First-principles data

CrTi₂NbN₄ (space group R3m); MACE-MPA-0 (machine-learned potential); lowest zone-centre optic mode frequency (negative when imaginary): 109.3 1/cm
NaAu3VTe4 (space group P-43m); rMS-RPBEl; volume: 30.4 Å^3/atom
chalcopyrite CdGeAs₂ (space group I4̄2d); r²SCAN; volume: 25.3 Å^3/atom
MnN (space group I4/mmm); PET-OMat-S (machine-learned potential); bulk modulus K: 137 GPa
Ti₂VS₂Se₄ (space group P3m1); rev-vdW-DF2; mass density: 4.705 g cm⁻³; mean NN distance: 2.501 Å; lattice parameter a: 3.373 Å; lattice constant c: 18.87 Å; avg. NN distance at the Ti site (6 neighbors): 2.547 Å
In₂Al₅As₄Sb₃ (space group R3m); SOGGA; ΔHf: -0.14 eV/atom
Sr₃Sb₂P (space group P6̄2m), keeping the Ba₃Sb₂P lattice; HSE; calculated min. direct gap: 1.216 eV
Ta₆Pt₇ (space group R3̄m); r²SCAN; c33: 463.5 GPa; c44: 32.29 GPa; Poisson's ratio (Voigt–Reuss–Hill average): 0.362
GdAu₆Si₂ (space group P4/mmm); HSE; calculated bandgap: 0.00 eV
In₂TaPO₈ (space group Cmmm), P = 6 GPa; DD-r2SCANH; calculated min. direct gap: 3.825 eV
RbAgSiBr₆ (space group P312); HSE; effective mass of electrons: 0.69 m₀
Ni₂Au₃CuSn₆ (space group P3̄1m), (0001) biaxial strain, ε∥ = +1%, ε⊥ = 0; GGA-PBEsol; ΔE vs. the undeformed cell: 2.470 meV atom⁻¹; mean in-plane stress (negative in compression): 2.148 GPa
LuAu2Sn (space group Fm-3m); MACE-MPA-0 (machine-learned potential); ΔHf: -0.64 eV/atom
Zr3TaV8 (space group R3m); HISS; electronic density of states near the Fermi level (within about 0.4 eV): 1.322 states/eV per atom
TaTiP (space group Pnma); GGA-PBEsol; volume: 14.5 Å^3/atom
RhCoAl (space group Fmmm); OFR2 (remark: doubtful: it includes the strain energy of another functional's geometry); ΔHf: -0.07 eV/atom
Ca₃In₂O₆ (space group I4/mmm); HSE; calculated min. direct gap: 3.457 eV
ZrCr₂AlC₂ (space group P6₃/mmc); r²SCAN; mass density: 5.446 g cm⁻³; mean NN distance: 2.187 Å; lattice parameter a: 3.087 Å; lattice constant c: 18.20 Å; avg. NN distance at the Zr site (6 neighbors): 2.334 Å
VO2 (space group Cmcm); r²SCAN; net spin moment: 0.33 μ_B/atom
SrIr₂SiGe (space group I4mm); MACE-MPA-0 (machine-learned potential); volume: 19.0 Å^3/atom
C₆H₄BrNO (space group P2₁), P = 8 GPa; r2SCAN+D3(BJ); effective mass of electrons: 3.08 m₀
C8H2Cl4O4 (space group C2/m), at 6 GPa; BEEF-vdW; effective mass of electrons: 2.32 m₀
Ta3MoN2 (space group P3m1), -3% biaxial strain in the (0001) plane; HISS+SOC; calculated bandgap: 0.00 eV
TiNb₃Pd₁₂ (space group P3̄m1); SevenNet-0 (machine-learned potential) (remark: without LO-TO splitting); highest Γ-point phonon frequency: 194 1/cm